{"compound": "GeIrF6", "space_group": "P-3", "method": "SevenNet-0 (machine-learned potential)", "mean atomic volume [Å^3/atom]": 14.0}